Calculated properties

With r2SCAN meta-GGA, we obtain for SiC (010) (space group Amm2) (9.4 Å film) a specific surface energy of 2.6 J m⁻². Experimentally, SiC (phase not stated) has a mean surface energy of 2.8 J/m² (ceramic).

With mBEEF, we obtain for the (100) surface of Ti2PdZn (space group I4/mmm) (3.8 Å film) (remark: doubtful: it includes the strain energy of another functional's geometry) a specific surface energy of 1.6 J m⁻².

Calculations on Ca₅Pd₂ (001) (space group C2/c) (3.8 Å film) with DFT (PBEsol) yield a specific surface energy of 0.7 J m⁻².

With EV93, we obtain for hexagonal Gd₂O₃ (112̄0) (space group P3̄m1) (5.6 Å film) a net magnetization of 2.8 μ_B/atom.